At the r2SCAN+rVV10 level, a single Co adatom on Cu(111) with Ag in a quarter of its top layer (remark: the added element's arrangement is assumed) shows a distance to the nearest Cu atom (at its lowest site) of 2.38 Å, a height above the clean surface's outermost atom (at its lowest site) of 1.40 Å, a Bader charge (at its lowest site) of 0.20 e and a magnitude of its Hirshfeld spin moment (at its lowest site) of 2.08 μB.